Calculated properties

Calculations on a neutral cobalt-on-platinum antisite (next to 4 Fe, 4 Ni and 4 Pt) in orthorhombic CoFe2Ni2Pt3 (Pmmm) (32-atom cell) with MS-B86bl yield an electronic density of states near the Fermi level (within about 0.4 eV) of 0.520 states/eV per atom, a DOS spin polarization near EF of -36.13 %, a total magnetic moment per cell of 45.19 μ_B and a largest single-site spin moment (m_max) of 3.219 μ_B. With OFR2, we obtain for a neutral Ti-on-V antisite in Ti2VB2 (P4/mbm) (30-atom cell, from the pure elements) (remark: doubtful: it includes the strain energy of another functional's geometry) a formation energy E_f of 0.27 eV. Calculations on tellurium on the sulfur site (site 1 of 2) in trigonal Pt3S4Se4Sn (P-3m1) (1 in 16) with r²SCAN+D3(BJ) yield a substitutional energy of 0.26 eV. Calculations on a neutral vacant arsenic site in orthorhombic Al2AsIn2P3 (Cmm2) (32-atom cell) with B1WC yield a calculated width of the largest electronic gap close to EF of 1.174 eV, a calculated energy separation between the highest filled and lowest empty states of 0.000 eV, a total magnetic moment per cell of 0.989 μ_B and a largest single-site spin moment (m_max) of 0.083 μ_B.